Computed values

1. Cd1 Pb3 Se2 Sn2 Te4 in Cmmm: DFT (PBEsol) (remark: doubtful: the cell and its end members may not have kept one structure) ΔE_mix vs. Cmmm Pb3CdSn2Te6 and Cmmm Pb3CdSn2Se6 28.62 meV/atom